compound  symmetry  system  functional  remark  result  expt.
lanthanum aluminum oxide (LaAlO3)  No. 74  -  PBEsol  -  frequency of the lowest Γ-point optical mode (negative values denote imaginary frequencies) 35.06 cm⁻¹; one-third of the trace of the high-frequency dielectric tensor 4.781; static refractive index n(0) averaged over directions 2.187  LaAlO3 (phase not stated): electronic permittivity = 4, refractive index = 4.98 (at 299792 nm, at 1 THz)
GeSi8C  R3m  at 4 GPa  revTPSS  -  D(E) averaged from about 0.2 eV below to about 0.2 eV above E_F 0.080 states/eV per atom  -
Al3 As1 In1 N3  No. 160  -0.75% biaxial strain in the (0001) plane  HSE06  -  computed band-gap energy 0.00 eV  -
Ag1 Be1 Cu1 Ge1 Te4  No. 82  -  r²SCAN+SOC  -  D(E) averaged from about 0.4 eV below to about 0.4 eV above E_F 0.224 states/eV per atom; E_mix (ref. BeCu2GeTe4 and BeAg2GeTe4, both I-42m) 6.694 meV/atom  -
GeSSe  Cc  -  PET-MAD-S 1.6 (machine-learned potential)  -  arithmetic mean of the Voigt and Reuss shear moduli 15.37 GPa; isotropic Young's modulus in the Voigt–Reuss–Hill (VRH) scheme 37.75 GPa; Poisson's ratio from the Hill-averaged bulk and shear moduli 0.228; isotropic aggregate V_P 3.354 km s⁻¹; polycrystalline transverse sound velocity 1.991 km s⁻¹; θ_D from elastic constants 221.0 K  -
PdPt2Bi2 intermetallic  No. 166  -2% biaxial strain in the (0001) plane  r²SCAN  -  strain perpendicular to the (0001) plane 2.499 %  -
Pd2CuSn4  R-3m  -  r²SCAN  -  volume per atom 20.8 Å³ per atom  -
ordered Cd0.5Hg0.5S  No. 115  -  HSE03  -  computed band-gap energy 1.03 eV  -
molybdenum monoboride (MoB)  No. 141  +0.8% biaxial strain in the (100) plane  PBEsol  -  D(E) averaged from about 0.2 eV below to about 0.2 eV above E_F 0.338 states/eV per atom; E_strain 2.577 meV/atom; average in-plane stress (σ_xx + σ_yy)/2 (tensile > 0) 5.018 GPa  -
HfTiIn  P4/nmm  on the lattice of HfZrIn  PET-OMat-S (machine-learned potential)  without LO-TO splitting  highest-frequency Γ mode without LO–TO splitting 181 cm⁻¹  -
WCu  P63/mmc  -  PBEsol  -  D(E) averaged from about 0.2 eV below to about 0.2 eV above E_F 1.057 states/eV per atom; average band velocity magnitude at E_F 2.979 10⁵ m/s; direction-averaged ω_p 4.651 eV; ħω_p,ab 4.502 eV; ω_p ∥ c 4.936 eV; ρ × λ (directional average) 8.134 10⁻¹⁶ Ω m²  -
Au2Cu2SnBi  I4mm  -  PBEsol+D3(BJ)  doubtful: it includes the strain energy of another functional's geometry  heat of formation -0.03 eV atom⁻¹  -